Task: estimate the r2SCAN+rVV10 result for a Ni atom (in C3NiO3; bonded to 3 C, and to N of the surface) of the adsorbed product of the step Ni(CO)4 → Ni(CO)3* + CO on β-Si3N4(0001) with 6.0 NH2 and 6.0 NH per nm² (coverage 0.67 per nm²) (remark: the product may have lower forms).
Answer: shortest bond length Ni-C 1.76 Å, longest bond length Ni-C 1.77 Å, bond length Ni-N (to the surface) 2.08 Å and height above the adsorbate-free surface's top heavy atom 1.9 Å

Task: estimate the r2SCAN+rVV10 result for a Ni atom (in C5H5Ni; bonded to 5 C, and to 3 Si of the surface) of the adsorbed product of the step Si-H* + NiCp2 → Si-Ni(C5H5)* + CpH on Si(100)-(2×1), with one H on each dimer atom (coverage 0.85 per nm²) (remark: the product may have lower forms).
Answer: shortest bond length Ni-C 2.08 Å, longest bond length Ni-C 2.16 Å, shortest bond length Ni-Si (to the surface) 2.25 Å, longest bond length Ni-Si (to the surface) 2.34 Å and height above the adsorbate-free surface's top heavy atom 1.0 Å